Computed values

Calculations on Nb3WFe2 (P4/mmm, tetragonal) (↑↓↑↓ spin stacking of (110) planes) with r2SCAN yield a density ρ of 10.32 g cm⁻³ and an average distance from each atom to its closest neighbor of 2.703 angstrom.